α-Ga₂O₃ (R-3c) containing 2.6×10²¹ cm⁻³ substitutional Nb on Ga sites (6.25% site fraction), periodic dopants in the neutral charge state, lattice vectors of the r2SCAN-relaxed undoped host, spin-orbit effects omitted by TASK on r2SCAN geometries (remark: not checked against measurements) -> mean energy of the minority-spin Nb d level in the conduction band (above the valence band edge) 7.17 eV, bottom of the minority-spin Nb d level in the conduction band (above the valence band edge) 6.64 eV, top of the minority-spin Nb d level in the conduction band (above the valence band edge) 7.72 eV, filling of the minority-spin Nb d level in the conduction band 0.0 %, share on Nb of the minority-spin Nb d level in the conduction band 70 %
β-Ga₂O₃ (space group C2/m) doped with 6.3×10²⁰ cm⁻³ Nb substituting for 1.67% of the Ga, r2SCAN cell dimensions of the dopant-free crystal, periodic neutral dopants on 6-coordinate sites with O ligands, local point group m, spin-orbit effects excluded by TASK on r2SCAN geometries (remark: not checked against measurements; dopant states pin the Fermi level, so the carrier count is an estimate) -> mean energy of the minority-spin Nb d level in the conduction band (above the valence band edge) 6.35 eV, bottom of the minority-spin Nb d level in the conduction band (above the valence band edge) 6.16 eV, top of the minority-spin Nb d level in the conduction band (above the valence band edge) 6.65 eV, filling of the minority-spin Nb d level in the conduction band 0.0 %, share on Nb of the minority-spin Nb d level in the conduction band 60 %